{"compound": "Fe₂CoPt₃", "space_group": "Cmmm, No. 65", "method": "DFT (r2SCAN)", "volume [Å³ per atom]": 13.7}